DFT results

HSEsol gives a neutral O interstitial in Fe-Pd compound FePd₈ [I4/mmm] (27-site supercell) (remark: doubtful) a total spin magnetic moment of the cell of 20.54 μB.
vdW-DF-cx gives a neutral As-site vacancy (site 5 of 7) in indium gallium aluminum arsenide InGa₅AlAs₇ [R3m] (42-site supercell) (remark: doubtful) a total spin magnetic moment of the cell of 0.000 μB and a highest spin moment of any atom of 0.000 μB.
DFT (PBEsol) predicts that a neutral Cd-site vacancy (site 4 of 4) in ordered Cd₀.₈Zn₀.₂S₀.₂Se₀.₈ [R3m] (30-site supercell) (remark: doubtful: the moment doesn't fit the electron count, so bands are partly filled on this k-mesh) has a total spin magnetic moment of the cell of 0.817 μB and a highest spin moment of any atom of 0.211 μB.
MS-B86bl gives Ag substituting for Cd in MgCdGe2P4 [I-4] (1 in 5) (remark: doubtful: the moment doesn't fit the electron count, so bands are partly filled on this k-mesh) a total spin magnetic moment of the cell of 0.750 μB and a highest spin moment of any atom of 0.108 μB.
DFT (r2SCAN) predicts that a neutral Ga-on-P antisite (site 1 of 3) in ordered Ga₀.₅Al₀.₅P₀.₅Sb₀.₅ [P3m1] (48-site supercell) (remark: doubtful: the moment doesn't fit the electron count, so bands are partly filled on this k-mesh) has a total spin magnetic moment of the cell of 1.484 μB and a highest spin moment of any atom of 0.184 μB.
DFT (PBEsol) gives a neutral As vacancy in Ba2Ag2AsSb [P-6m2] (24-atom cell) (remark: doubtful) a total spin magnetic moment of the cell of 0.489 μB and a highest spin moment of any atom of 0.017 μB.
PBEsol+D3 predicts that a neutral Ga vacancy (site 1 of 6) in InGa6P5As2 [R3m] (42-atom cell) (remark: doubtful: the moment doesn't fit the electron count, so bands are partly filled on this k-mesh) has a total spin magnetic moment of the cell of 1.375 μB and a highest spin moment of any atom of 0.351 μB.
DFT (r2SCAN) gives a neutral O-site vacancy (next to 3 V) in strontium vanadium oxide SrV₂O₅ [P2₁/m] (32-site supercell) a total spin magnetic moment of the cell of 0.000 μB and a highest spin moment of any atom of 0.789 μB.
AM05 gives a neutral Cs vacancy in CsK2Br3 [P-3m1] (24-atom cell) a total spin magnetic moment of the cell of 0.977 μB and a highest spin moment of any atom of 0.112 μB.
DFT (PBEsol) predicts that Ru substituting for Nb in cubic double perovskite strontium aluminum niobate (1-in-4 replacement) has a total spin magnetic moment of the cell of 3 μB.
SOGGA gives N substituting for O (site 1 of 3) in aluminum hafnium niobium oxide AlHfNbO₆ [P4₂nm] (doped with 8.33% nitrogen) a total spin magnetic moment of the cell of 1 μB and a highest spin moment of any atom of 0.524 μB.
TASK gives Au substituting for Cr in C40 CrSi2 [P6222] (1 in 9) (remark: doubtful) a total spin magnetic moment of the cell of 0.998 μB and a highest spin moment of any atom of 1.246 μB.
DFT (r2SCAN) gives Re substituting for In in rh-indium oxide (1-in-16 replacement) (remark: doubtful: the moment doesn't fit the electron count, so bands are partly filled on this k-mesh) a total spin magnetic moment of the cell of 2.97 μB and a highest spin moment of any atom of 1.748 μB.
OFR2 predicts that O substituting for N in uranium nitride chloride [P4/nmm] (1-in-8 replacement) has a total spin magnetic moment of the cell of 17 μB and a highest spin moment of any atom of 2.141 μB.
TM predicts that La substituting for Sr in SrHOI [C2/m] (1-in-8 replacement) (remark: doubtful: the moment doesn't fit the electron count, so bands are partly filled on this k-mesh) has a total spin magnetic moment of the cell of 0.889 μB and a highest spin moment of any atom of 0.352 μB.
DFT (r2SCAN) predicts that Ni substituting for Cu in cesium copper oxide CsCu₃O₂ [P3̄m1] (1-in-18 replacement) has a total spin magnetic moment of the cell of 1 μB and a highest spin moment of any atom of 0.775 μB.
BLYP+D3(BJ) predicts that Au substituting for Si in cubic perovskite strontium metasilicate (1-in-8 replacement) has a total spin magnetic moment of the cell of 1 μB and a highest spin moment of any atom of 0.481 μB.
DFT (PBEsol) gives Ir substituting for Co in magnesium cobalt copper oxide Mg₂Co₃CuO₈ [R3m] (1-in-6 replacement) (remark: doubtful: the moment doesn't fit the electron count, so bands are partly filled on this k-mesh) a total spin magnetic moment of the cell of 2.317 μB and a highest spin moment of any atom of 0.352 μB.
PBEsol+SOC gives Nb substituting for Ba in cubic BaSnO3 [Pm-3m] (1 in 8) (remark: doubtful) a total spin magnetic moment of the cell of 1.312 μB, a highest spin moment of any atom of 0.929 μB and a largest orbital moment magnitude on any atom of 0.051 μB.
r2SCAN+D3(BJ)-ATM predicts that S substituting for I (next to 4 K and 2 Na) in K3Na2I5 [Immm] (1 in 15) has a total spin magnetic moment of the cell of 1 μB and a highest spin moment of any atom of 0.813 μB.
DFT (r2SCAN) gives a neutral Cl-site vacancy in Fr₂HCl [R3̄m] (28-site supercell) a total spin magnetic moment of the cell of 1 μB and a highest spin moment of any atom of 0.019 μB.
DFT (LDA) gives a neutral Cs-site vacancy (next to 2 Br and 4 Cl) in ordered CsCl₀.₇₅Br₀.₂₅ [Pm3̄m] (32-site supercell) (remark: doubtful) a total spin magnetic moment of the cell of 0.978 μB.
r2SCAN+D3(BJ)-ATM gives a neutral Sb vacancy (site 1 of 2) in Al5AsSb4 [Imm2] (50-atom cell) a total spin magnetic moment of the cell of 1 μB and a highest spin moment of any atom of 0.164 μB.
mTASK predicts that Se substituting for Al (4-fold site) in Ca2Al2O5 [Ima2] (1 in 8) has a total spin magnetic moment of the cell of 1 μB and a highest spin moment of any atom of 0.414 μB.